Mg2Co3CrS8 [R-3m] was studied in r2SCAN, where its shortest Co–S distance equals 2.29 Å, its shortest Cr–S distance equals 2.39 Å and its shortest Mg–S distance equals 2.40 Å.

Within r2SCAN, EuPdPtAl2 [P4/nmm] is found to have a Pt 5d electron count per atom (filled states) of 9.0, an occupied Pt 5d band center relative to the Fermi level of -3.89 eV, an Al 3p electron count per atom (filled states) of 2.0 and an occupied Al 3p band center relative to the Fermi level of -3.19 eV.

TaNbSe4 [P-6m2] was studied in r2SCAN+rVV10, where its shortest Nb–Se distance equals 2.60 Å and its shortest Ta–Se distance equals 2.60 Å.

Within r2SCAN, orthorhombic Hf2InB2 [No. 65] is found to have a mean interband ε″ (800–2500 nm) of 19.

Within r2SCAN, tetragonal ordered Mg0.5Zn0.5Hf2 [No. 123] is found to have a Fermi-level density of states of 0.72 per eV per atom.

tetragonal KNaTl2Cl8 [No. 82] was studied in r2SCAN+rVV10, where its mn* parallel to the (001) plane equals 0.55 m₀ and its me* along c equals 0.78 m₀.

Within r2SCAN, tetragonal Ag4Zn15Al [No. 123] is found to have a Bader volume averaged over Ag sites of 17.8 Å3, a Bader volume averaged over Zn sites of 14.2 Å3 and a Bader volume averaged over Al sites of 12.1 Å3.

Within r2SCAN, tetragonal Ca2TiIr4Ge3 [No. 115] is found to have a Ge 4p electron count per atom (filled states) of 3.1 and an occupied Ge 4p band center relative to the Fermi level of -4.12 eV.